DFT results

crystal	space group	method	result
hexagonal TiAgZn₄	P6/mmm	r2SCAN	interband ε2 (3 eV) 15; interband ε2 (5 eV) 9.2
monoclinic RbAgFeBr₅	C2/c	r2SCAN+U+rVV10	distance to the next valence band of its spin 0.01 eV
triclinic C₈H₈N₂O₃	P1̄	r2SCAN+rVV10	mean Bader charge (C) 0.47 e; mean Bader charge (H) 0.34 e; mean Bader charge (O) -1.26 e; mean Bader charge (N) -1.37 e
orthorhombic Na₂ZnSi₂O₆	Fdd2	r2SCAN	mean Bader charge (Na) 0.89 e; mean Bader charge (Zn) 1.33 e; mean Bader charge (Si) 3.32 e; mean Bader charge (O) -1.62 e
orthorhombic GeSeBr₂	Pnna	r2SCAN+rVV10 shifted to the HSE06 gap	refractive index at long wavelengths 2.09; electronic permittivity 4.37; refractive index at 589 nm 2.18; birefringence at long wavelengths 0.059; birefringence at 589 nm 0.068; Abbe number 15
tetragonal Ti₃TcZn₂	P4/mmm	r2SCAN	states at the Fermi level 0.55 per eV per atom
tetragonal Sm₄Si₂O₇S₃	I4₁/amd	r2SCAN	electron density of states mass 2.5 m_e; effective density of conduction states at 300 K 9.8e+19 per cm³; distance to the next conduction band 0.12 eV; hole mass 11 m_e; hole density of states mass 8.9 m_e; effective density of valence states at 300 K 6.6e+20 per cm³
monoclinic C₂₀H₂₂F₄O₆S₂	C2	r2SCAN+rVV10	mean Bader charge (C) 0.12 e; mean Bader charge (H) 0.08 e; mean Bader charge (O) -1.33 e; mean Bader charge (S) 3.27 e; mean Bader charge (F) -0.67 e
orthorhombic Na₂GeP₂	Ibam	r2SCAN	nearest neighbours (Ge–P) 2.34 Å; nearest neighbours (Na–P) 2.86 Å
ScMgRh	I4mm	r2SCAN	states at the Fermi level 0.20 per eV per atom
tetragonal MgGa	I4₁/a	r2SCAN	theoretical band gap 0.00 eV
Mg2B	R-3m	r2SCAN	field gradient Vzz (B) 1.67 ×10²¹ V/m²; field gradient's asymmetry (B) 0.00; quadrupole coupling size (B) 1.64 MHz; highest NQR line (B) 0.820 MHz
hexagonal Lu₅Si₃B	P6₃/mcm	r2SCAN	field gradient Vzz (Si) 3.32 ×10²¹ V/m²; field gradient's asymmetry (Si) 0.31; field gradient Vzz (B) 0.63 ×10²¹ V/m²; field gradient's asymmetry (B) 0.00; quadrupole coupling size (B) 0.618 MHz; highest NQR line (B) 0.309 MHz
CrNi9Ga2	P4/mmm	r2SCAN	nearest neighbours (Cr–Ni) 2.47 Å; nearest neighbours (Ni–Ni) 2.47 Å; nearest neighbours (Ni–Ga) 2.49 Å
tetragonal SrLaRh₂N₂	P4̄m2	r2SCAN	reflectance (450 nm) 49 %; reflectance (550 nm) 49 %; reflectance (633 nm) 46 %; reflectance (650 nm) 48 %
Hf	P6/mmm	r2SCAN	interband ε2 (3 eV) 17; interband ε2 (5 eV) 7.9